Computed values

r2SCAN+SOC gives neutral Al on the Ag site (AlAg) (5-fold site) in tetragonal Sr2AuAg3Al4 (P-4m2) (30-atom cell, from the pure elements) (remark: doubtful: it includes the strain energy of another functional's geometry) an energy of formation of -0.15 eV.
GGA-PBEsol gives orthorhombic Sr2FeO3 (Immm) (remark: doubtful) a heat of formation of -2.29 eV/atom.
GGA-PBEsol predicts that a neutral missing Co atom (VCo) (next to 8 Co and 4 Fe) in tetragonal FeCo2Pt (P4mm) (32-atom cell) has an average outward relaxation of the first-neighbor shell around the defect of -0.035 Å and a maximum displacement of a host atom from its unrelaxed position of 0.132 Å.
r2SCAN+SOC predicts that the (1 1 1) cubic In3Sn surface (Pm-3m) (5.4 Å film) (remark: doubtful) has a density of states within about 0.2 eV of the Fermi energy of 0.383 states/eV per atom.